First-principles data

At the r2SCAN level, a Ga atom (bonded to 4 O at 1.81 to 1.91 Å) in a-InGaZnO$_4$ (low density, 4.75 g/cc) (quenched sample no. 5, free of defects) (remark: such values missed their lab check; a learned potential made the glass) shows a C_Q(⁷¹Ga) of 12.5 MHz and an electric field gradient asymmetry parameter of 0.52.
According to LAK on r2SCAN geometries, a Ga atom (bonded to 4 O; to 5 O without the defect; 2.36 Å from the defect) at an O vacancy (charge +2; the missing O was bonded to 4 Ga; nearest metals Ga at 2.1 Å, Ga at 2.2 Å, Ga at 2.3 Å, Ga at 2.4 Å and Ga at 3.3 Å) in amorphous form of Ga$_2$O$_3$ (remark: such values missed their lab check; a learned potential made the glass) has a C_Q(⁷¹Ga) of 18.0 MHz.
According to r2SCAN, a Ga atom (bonded to 5 O at 1.84 to 2.20 Å) in non-crystalline In-Ga oxide of metal composition In:Ga = 1:1 (quenched sample no. 3, free of defects) (remark: such values missed their lab check; a learned potential made the glass) has a C_Q(⁷¹Ga) of -18.6 MHz and an electric field gradient asymmetry parameter of 0.43.
According to LAK on r2SCAN geometries, a Ga atom (bonded to 5 O; 3.75 Å from the defect) at an O vacancy (charge +2; the missing O was bonded to 1 In, 1 Ga and 1 Zn; nearest metals Zn at 2.0 Å, Ga at 2.5 Å, In at 2.5 Å, Zn at 3.2 Å and Ga at 3.6 Å) in amorphous In-Ga-Zn oxide (In:Ga:Zn = 4:2:3) (remark: such values missed their lab check; a learned potential made the glass) has a C_Q(⁷¹Ga) of -17.3 MHz.
According to LAK on r2SCAN geometries, a Ga atom (bonded to 4 O; 3.19 Å from the defect) at an O vacancy (charge 0; the missing O was bonded to 1 In and 3 Ga; nearest metals Ga at 1.4 Å, Ga at 1.5 Å, Ga at 2.4 Å, In at 2.4 Å and Ga at 3.2 Å) in non-crystalline In–Ga–Zn oxide with [In]:[Ga]:[Zn] = 1:3:2 (remark: such values missed their lab check; a learned potential made the glass) has a C_Q(⁷¹Ga) of 16.0 MHz.
At the r2SCAN level, a Ga atom (bonded to 5 O; 3.48 Å from the defect) at an O vacancy (charge 0; the missing O was bonded to 3 Ga; nearest metals Ga at 1.5 Å, Ga at 1.7 Å, Ga at 2.7 Å, Zn at 3.1 Å and Zn at 3.2 Å) in non-crystalline Ga-Zn oxide of metal composition Ga:Zn = 1:1 (remark: such values missed their lab check; a learned potential made the glass) shows a C_Q(⁷¹Ga) of 16.8 MHz and an electric field gradient asymmetry parameter of 0.29.
According to LAK on r2SCAN geometries, a Ga atom (bonded to 4 O; 3.29 Å from the defect) at an O vacancy holding two H (charge 0; as two H on metals; the missing O was bonded to 1 In, 2 Ga and 1 Zn; nearest metals Ga at 1.8 Å, Ga at 2.1 Å, In at 2.1 Å, Zn at 2.6 Å and Zn at 3.6 Å) in non-crystalline In–Ga–Zn oxide with [In]:[Ga]:[Zn] = 1:2:1 (remark: such values missed their lab check; a learned potential made the glass) has a C_Q(⁷¹Ga) of 18.3 MHz.
According to HSE06 on r2SCAN geometries, a Ga atom (with a share of the trapped electrons; neighbours O at 1.92, 1.93 and 1.99 Å; nearest metal In at 2.96 Å; 1.58 Å from the defect) at an O vacancy (charge 0; the missing O was bonded to 2 In and 1 Ga; nearest metals Ga at 1.6 Å, In at 1.9 Å, In at 2.6 Å, In at 3.5 Å and In at 3.7 Å) in amorphous In-Ga-Zn oxide (In:Ga:Zn = 3:1:1) (remark: such values missed their lab check; a learned potential made the glass; it may ionize in a larger cell) has a C_Q(⁷¹Ga) of 14.5 MHz and an electric field gradient asymmetry parameter of 0.70.
At the HSE06 on r2SCAN geometries level, a Ga atom (bonded to 4 O; 2.92 Å from the defect) at interstitial H (charge -1; as H on metal; nearest metals Zn at 1.6 Å, Zn at 1.8 Å, Zn at 2.6 Å, Ga at 2.9 Å and Zn at 3.2 Å) in non-crystalline Ga-Zn oxide of metal composition Ga:Zn = 1:5 (remark: such values missed their lab check; a learned potential made the glass; usually not the lowest form at this charge) shows a C_Q(⁷¹Ga) of -17.8 MHz.
According to r2SCAN, a Ga atom (neighbours O at 1.85, 1.85 and 1.91 Å; H at 1.55 Å; nearest metal Ga at 2.73 Å; 1.55 Å from the defect) at interstitial H (charge -1; as H on metal; nearest metals Ga at 1.5 Å, Ga at 2.0 Å, Ga at 3.2 Å, Zn at 3.3 Å and Ga at 3.6 Å) in amorphous Ga-Zn oxide (Ga:Zn = 5:1) (remark: such values missed their lab check; a learned potential made the glass; usually not the lowest form at this charge; includes a lasting rearrangement of the glass; the sign means little, as η is near 1) has a C_Q(⁷¹Ga) of -25.1 MHz and an electric field gradient asymmetry parameter of 0.96.
According to HSE06 on r2SCAN geometries, a Ga atom (bonded to 4 O; 3.20 Å from the defect) at an O vacancy (charge 0; the missing O was bonded to 4 Ga; nearest metals Ga at 1.8 Å, Ga at 2.1 Å, Ga at 2.3 Å, Ga at 2.3 Å and Ga at 3.2 Å) in non-crystalline In-Ga oxide of metal composition In:Ga = 1:2 (remark: such values missed their lab check; a learned potential made the glass) has a C_Q(⁷¹Ga) of -24.9 MHz.
According to LAK on r2SCAN geometries, a Ga atom (bonded to 4 O; 3.85 Å from the defect) at an O vacancy (charge +2; the missing O was bonded to 1 Ga and 3 Zn; nearest metals Zn at 2.2 Å, Ga at 2.5 Å, Zn at 2.6 Å, Zn at 2.7 Å and Zn at 3.4 Å) in non-crystalline In–Ga–Zn oxide with [In]:[Ga]:[Zn] = 1:3:6 (remark: such values missed their lab check; a learned potential made the glass) has a C_Q(⁷¹Ga) of 11.3 MHz.
At the r2SCAN with semicore states level, a Ga atom (bonded to 5 O at 1.88 to 1.99 Å) in amorphous In-Ga-Zn oxide (In:Ga:Zn = 2:2:1) (defect-free, quenched sample 5) (remark: such values missed their lab check; a learned potential made the glass; the sign means little, as η is near 1) shows a C_Q(⁷¹Ga) of -18.0 MHz.
At the r2SCAN level, a Ga atom (bonded to 5 O; 3.85 Å from the defect) at interstitial H (charge -1; as a hydroxyl; nearest metals Ga at 2.5 Å, Ga at 2.5 Å, Zn at 2.6 Å, Zn at 2.7 Å and Ga at 3.1 Å) in non-crystalline Ga-Zn oxide of metal composition Ga:Zn = 2:1 (remark: such values missed their lab check; a learned potential made the glass; metals trap two of the electrons, and in HSE06 such forms are almost never as stable as charge +1; includes a lasting rearrangement of the glass) shows a C_Q(⁷¹Ga) of 14.8 MHz and an electric field gradient asymmetry parameter of 0.73.